Calculated properties

Task: estimate the MACE-MPA-0 (machine-learned potential) result for TaBiCa2O6 (P4/mmm).
Answer: V/N 15.2 Å³ per atom